Computed values

Compound & Symmetry & Case & Theory & Remark & Result \\
\hline
layered hexagonal (held flat) AlN with Sr on 12.5% of the cation sites and Ge on 12.5% of the cation sites & - & stress-free, one quasi-random Al36Sr6Ge6N48 cell & r²SCAN+rVV10 & - & mean Bader charge of Al 2.50 e; mean Bader charge of Ge 2.06 e; mean Bader charge of Sr 1.38 e; mean Bader charge of N -2.31 e \\
substrate-free 1L 1T-HfS₂ containing an intralayer B interstitial & - & - & r²SCAN+rVV10 & depends on the cell's size; a carrier spreads over the cell; not checked against measurements & binding energy of the free neutral atom to the sheet (positive if bound) 3.07 eV \\
amorphous HfO₂ with an unpassivated surface & - & ligand transfer O* + MoF6 → O-MoF5* + F*, which hands F to a top Hf atom (originally bonded to 5 O), 1.19 nm² slab cell & HSE06-D3(BJ)//r²SCAN+rVV10 & not checked against measurements; a barrierless path may exist; a higher saddle may lie on the way; one patch of a glass that a learned potential made; the saddle may be that of another motion & activation barrier (from the adsorbed state) -0.03 eV; transition-state energy (relative to the separated reactants) -2.93 eV; reverse barrier 0.41 eV; overall barrier (largest rise from any state to a later one) 0.00 eV \\
a single Hf adatom on Ir(100) & - & - & r²SCAN+rVV10 & - & distance to the nearest Ir atom (at its lowest site) 2.59 Å; height above the clean surface's outermost atom (at its lowest site) 1.78 Å; Bader charge (at its lowest site) 1.56 e; magnitude of its Hirshfeld spin moment (at its lowest site) 0.00 μB \\
4H-SiC & P63mc & N on C's site next to Si on C's site, 4H polytype, charge 0, spin 1/2, on the hexagonal site of C and the quasi-cubic site of C, about Cs symmetry, nucleus: Si with 4 Si at 2.15 to 2.19 Å, part of the defect, 2.17 Å from the atom with the most spin & DFT-HSE06 & this charge is never the stable one & net spin on the atom (in its Voronoi cell) 0.009 electrons; net s spin on the atom (in its PAW sphere) 0.003 electrons; net d spin on the atom (in its PAW sphere) 0.001 electrons \\
SiH₄* → SiH₃* + H* over Si-terminated NiSi₂(111) in the presence of 5.2 CH₂CHCH₂ per nm² & - & slab cell with a surface area of 1.15 nm² & RPBE//rev-vdW-DF2 & the layer has a lower arrangement that the search missed; the surface itself rearranges; the search may have missed a lower arrangement of the layer; it binds differently on the clean surface & energy of the transition state less that on the clean surface, both relative to the gas 0.99 eV \\
Co diffusion within the Σ5 symmetric tilt grain boundary with (310) boundary plane and [001] tilt axis in fcc Cu & - & - & DFT-PBEsol & the same calculation in r2SCAN missed its lab check & energy of the substitutional Co above the most stable state of Co there 0.00 eV; energy of the pair of substitutional Co and a vacancy on Cu sites above the most stable state of Co there 0.74 eV; energy of the Co interstitial or interstitialcy above the most stable state of Co there 0.31 eV \\
ScAl & Pm-3m & free-standing (110) nanofilm (thickness 1.19 nm), number of atomic layers: 5, T: 300 K, transport axis: [1-10] & DFT-r2SCAN & not checked against measurements & ballistic conductance per width (Fermi level shifted by -0.2 eV) 4.42 G₀/nm; ballistic conductance per width (Fermi level shifted by -0.1 eV) 4.94 G₀/nm; ballistic conductance per width (Fermi level shifted by +0.1 eV) 6.28 G₀/nm; ballistic conductance per width (Fermi level shifted by +0.2 eV) 6.91 G₀/nm \\
Rh & Fm-3m & brittle cleavage along a (111) sheet of Pd solutes occupying Rh lattice sites, 1 Pd per 4 primitive in-plane unit cells (planar density 4.0 × 10¹⁴ cm⁻²), electrically neutral cell, fracture plane between layers initially 2.19 Å apart & DFT-r2SCAN & r2SCAN probably overstates the clean faces' magnetism & rigid separation energy (at a rigid opening of 0.25 Å) 0.418 J/m²; rigid separation energy (at a rigid opening of 0.45 Å) 1.033 J/m²; rigid separation energy (at a rigid opening of 0.65 Å) 1.667 J/m²; rigid separation energy (at a rigid opening of 0.9 Å) 2.363 J/m²; rigid separation energy (at a rigid opening of 1.4 Å) 3.322 J/m²; rigid separation energy (at a rigid opening of 2.2 Å) 3.995 J/m² \\
W & Im-3m & free-standing (110) nanofilm (thickness 1.12 nm), 5-atomic-layer slab, ordered H adsorption on the top side at a coverage of 7 × 10¹⁴ atoms/cm² & DFT-r2SCAN & this method missed its lab check on elements' work functions & work function (mean of the top and bottom faces) 4.70 eV \\
Ge(001)–GeO₂ interface & - & Ge atom (bonded to 3 Ge at 2.47 to 2.49 Å; 0.0 Å from the defect's centre; 1.3 Å into the Ge from the interface) at a Ge dangling bond (backed by three Ge) (charge -1; 1.3 Å into the Ge from the interface) in a stack & HSE06 ΔSCF & atoms' shifts narrowly missed their lab check; one small model of the interface & core-level Ge 2p binding-energy shift (relative to the same atom without the defect) -1.14 eV \\
anatase TiO2 & I41/amd & Al on Ti's site, net spin 2 μB at charge +1 and 1 μB at charge 0 & DD-r²SCAN + one-dimensional multiphonon theory with HSE06 coupling & the same atoms are lower as another defect; the host also self-traps holes; from an extrapolated curve; such values missed their lab check badly, and real capture can be far faster & direct multiphonon capture cross-section at 300 K (hole capture at charge 0) 1.2e-14 cm² \\
reaction Al(CH3CH(CH2)CH3)2(acac)* → Al(CH3CH(CH2)CH3)2* + acac* on Al/Cu-terminated θ-CuAl2(101) & - & acac: acetylacetonate & optB88-vdW//rev-vdW-DF2 & this method puts whole depositions too far uphill & reaction energy (each species adsorbed separately) 0.12 eV \\
amorphous oxide of In and Zn in the atomic ratio 5:1 & - & O atom (bonded to 2 In and 1 Zn; 3.96 Å from the defect) at an O vacancy holding two H (charge 0; as two H on metals; the missing O was bonded to 3 In; nearest metals In at 1.8 Å, In at 2.3 Å, In at 2.4 Å, In at 3.1 Å and In at 3.3 Å) & HSE06 on r²SCAN geometries & such values missed their lab check; a learned potential made the glass & quadrupole coupling C_Q of ¹⁷O -3.59 MHz \\
hydroxylated h-La₂O₃(0001) with 10.0 OH nm⁻² & - & C atom (in C9H24HfN3; bonded to 2 H, N and C; one of 3 alike) of the adsorbed product of the step O-H* + Hf(NEtMe)4 → O-Hf(NEtMe)3* + HNEtMe, adsorption density 0.83 nm⁻² & PBEsol ΔSCF on r²SCAN+rVV10 geometries & its lab check passed, but had no case like this; one of several forms of this termination; the surface is metastable, as it has a lower form; the product may have lower forms; a little less sure, as it converged slowly & core-level C 1s binding energy (from the vacuum level of the adsorbate-free surface, calibrated to one measured line) 289.36 eV \\
ZrSiO₄ & I4₁/amd & vanadium on the Si site & r²SCAN with HSE06 band edges & this method missed its lab check on levels & zero phonon line (hole capture at charge 0) 3.55 eV; relaxation energy (hole capture at charge 0) 1.12 eV; mean phonon energy (hole capture at charge 0) 91 meV; lower bound on the Huang Rhys factor (hole capture at charge 0) 12.3; classical barrier to nonradiative capture (hole capture at charge 0) 1.32 eV; emission width at 300 K (hole capture at charge 0) 0.78 eV \\
the reaction CH3CH2OH* → CH3CH2O* + H* on Mo(110) precovered with 10.7 CO per nm² & - & 1.12 nm² cell & rev-vdW-DF2 & this method missed its lab check on clean surfaces' barriers & activation barrier from the adsorbed reactant 0.47 eV; reverse activation barrier from the separately adsorbed products 1.50 eV; energy of the transition state less that on the clean surface, both relative to the gas 0.67 eV \\
low-cristobalite SiO₂ (101) facet terminated by single silanols at 4.9/nm² & - & O atom (in C5H7CuO2; bonded to C and Cu; one of 2 alike) of the adsorbed product of the step O-H* + Cu(acac)2 → O-Cu(acac)* + Hacac, adsorption density 0.61 nm⁻² & r²SCAN ΔSCF on r²SCAN+rVV10 geometries & its lab check passed, but had no case like this; the product may have lower forms & core-level O 1s binding energy (from the vacuum level of the adsorbate-free surface, calibrated to one measured line) 537.93 eV; core-level O 1s binding-energy shift (relative to the substrate's own line) -0.04 eV; initial-state part of the O 1s shift (relative to the substrate's own line) 0.81 eV; final-state (screening) part of the O 1s shift (relative to the substrate's own line) -0.85 eV \\
atomistic model 2 of the all-amorphous SiO₂-on-InGaZnO₄ stack & - & Si atom (bonded to 3 O at 1.58 Å and 1 H at 1.61 Å; bonded to the added H; 5.1 Å into the amorphous SiO2 from the interface) at an O vacancy with added H (charge +1; 5.7 Å into the amorphous SiO2 from the interface) in a stack & r²SCAN ΔSCF on HSE06 geometries & atoms' shifts narrowly missed their lab check; one small model of the interface; a final state kept from drawing electrons into an empty level; the frozen core made Si's shifts 12% too large in test molecules & core-level Si 2p binding-energy shift (relative to the same atom without the defect) 1.43 eV \\
bare β-Mo₂N-type tetragonal W₂N(001) & - & ordered monolayer of the thiol C8H18S (R-SH → RS* + ½ H2, R = octyl), grafting density 3.64 molecules/nm², 2 per simulation cell & BEEF-vdW on rev-vdW-DF2 geometries & not checked against measurements & work function of the uncoated surface 4.18 eV \\
Sb-substituted 2H-WS₂ (P63/mmc, 1% of S replaced, N_Sb = 3.7×10²⁰ cm⁻³) & - & ordered uncharged dopants in a bulk layered crystal, r2SCAN+rVV10-optimized lattice of the undoped material, spin-orbit effects ignored & LAK on r²SCAN+rVV10 geometries & not checked against measurements & Fermi level below the valence band edge (undoped host with as many holes in jellium) 0.277 eV \\
Si(100)-(2×1), with one H on each dimer atom & - & O atom (in Cl2OV; bonded to V) of the adsorbed product of the step Si-H* + VOCl3 → Si-VOCl2* + HCl, coverage 0.85 per nm² & PBEsol ΔSCF on r²SCAN+rVV10 geometries & not checked against measurements; the product may have lower forms; less sure, as electrons probably drifted into a level that the hole pulls down & core-level O 1s binding-energy shift (relative to O bonded to V in gaseous VOCl3) -3.09 eV \\
antipolar orthorhombic (Pbca) HfO2 with Be on 3.12% of the cation sites and compensating vacancies on 1.56% of the O sites & - & clamped to the polar phase's (001) plane at -2% biaxial strain, in its own lowest orientation, one quasi-random Hf31BeO63 cell & HSE06 on r²SCAN+rVV10 geometries & not checked against measurements & energy relative to the polar Pca21 film -41.4 meV per formula unit \\
α-Al2O3 & R-3c & Cr on Al's site, charge +1, spin 1, about C1 symmetry, nucleus: O with 1 Cr at 1.87 Å and 3 Al at 1.88 to 2.01 Å, 1.87 Å from the atom with the most spin & DFT-HSE06 & - & principal ¹⁷O hyperfine value (smallest in size) 2.24 MHz; principal ¹⁷O hyperfine value (middle in size) -2.38 MHz; principal ¹⁷O hyperfine value (largest in size) 7.30 MHz; core-polarization part of the isotropic ¹⁷O hyperfine coupling 0.61 MHz \\
RuTi & Pm-3m & vacancy-mediated Ca diffusion, substitutional on the Ti site, paired with V_Ti & optB86b-vdW on r²SCAN geometries & the same calculation in r2SCAN missed its lab check; may not be converged with the cell's size; an upper bound & activation energy of diffusion at a fixed vacancy concentration 2.63 eV \\
CoSi & P2₁3 & migration of the P interstitial, in its equilibrium configuration P kicks out a host Si atom and occupies its site & r²SCAN+rVV10 + harmonic transition-state theory on rescaled r²SCAN geometries and vibrations & not checked against measurements; the barrier for three-dimensional diffusion is at rougher settings; one hop wasn't confirmed by a DFT saddle, so a barrier may be higher; most of the impurity would be trapped at vacancies, so a measured diffusivity would be lower; reaching this path from the most stable site may cost more & log10 of the diffusivity in m²/s (100 °C) -18.5; log10 of the diffusivity in m²/s (400 °C) -13.3; log10 of the diffusivity in m²/s (800 °C) -11.0; activation energy of diffusion (Arrhenius slope at 400 °C) 0.84 eV; log10 of the diffusion prefactor D0 in m²/s (400 °C) -7.0 \\
NbAl3 & I4/mmm & D022 structure, in biaxial tension in (110), equal strains in the plane, free along its normal & DFT-r2SCAN & not checked against measurements; approximate; only a few wavevectors were tested & true stress at the first instability (by a soft phonon) 23.9 GPa; engineering biaxial strain at the first instability 13.5 % \\
amorphous oxide of Ga and Zn in the atomic ratio 1:2 & - & Zn atom (bonded to 4 O; 3.92 Å from the defect) at an O vacancy (charge +2; the missing O was bonded to 1 Ga and 3 Zn; nearest metals Zn at 2.1 Å, Zn at 2.3 Å, Zn at 2.5 Å, Ga at 3.1 Å and Zn at 3.3 Å) & LAK on r²SCAN geometries & such values missed their lab check; a learned potential made the glass; includes a lasting rearrangement of the glass; the sign means little, as η is near 1 & quadrupole coupling C_Q of ⁶⁷Zn -34.8 MHz \\
reaction of the OH⁻ anion with SiF₃–N(CH₃)₂ (model compound for SiCN) that cleaves the Si–N linkage in water & - & 3 additional explicit water molecules, 1 M etchant, associative mechanism & LC-ωPBE-D3(BJ)/SMD//B3LYP-D4 & this method missed its lab check; the change with temperature is unreliable; ωB97M-V's Si-N barriers are far below those from measured etch rates & log10 of the Eyring rate per bond in s⁻¹ (80 °C, 1 mol/L of etchant) 4.1 \\
nitrogen dangling bond with three Ga neighbours plus an added F atom, near the interface of Si₃N₄ grown on the polar faces of GaN & - & d = 1.0 Å into GaN, interface 2: N-polar GaN(000-1)/Si₃N₄ & DFT-HSE06 & one site in one model & net spin moment (charge state 0) 0.00 μB; length of the F atom's shortest bond, to N (charge state 0) 1.439 Å; intrinsic atomic orbital (IAO) charge of the F atom (charge state 0) -0.23 e \\
C on Si's site with added H near the interface of SiO2 on 4H-SiC(11-20) & - & 6.8 Å into the 4H-SiC from interface 1 & DFT-HSE06 & one site in one model & net spin moment (charge state -1) 0.00 μB \\
Pca2_1 Hf₀.₅Zr₀.₅O₂ (100) slab in vacuum (6 cation layers) & - & polar axis c, Hf and Zr in alternate planes, 1×2 cell, bare, doped with 1 N for O and 1 F for O per 51 Å² cell, dopants in the outermost cation layer at the face with the lower vacuum level before doping & r²SCAN+rVV10 & not checked against measurements; the doped film is only metastable & solution energy (taking up HF and NH3 and giving off H2O) 1.144 eV per N; change on doping in the vacuum-level step (face with the higher vacuum level before doping minus face with the lower vacuum level before doping) 0.39 eV \\